Computed values

Calculations on cubic niobium diselenide (Pa-3) with MACE-MPA-0 (machine-learned potential) (remark: doubtful: it includes the strain energy of another functional's geometry) yield an E − E_2H of 441.9 meV/atom. Calculations on trigonal rhenium ditelluride (P-3m1) with PBEsol (remark: doubtful: it includes the strain energy of another functional's geometry) yield an E − E_2H of 80.41 meV/atom.